When zinc-blende boron phosphide (F-43m, no. 216) (-3% [110] uniaxial strain, lateral dimensions fixed) is calculated with PBE+D3(BJ), the lowest q = 0 optical phonon frequency ν_opt (minus sign if imaginary) is 842.3 1/cm.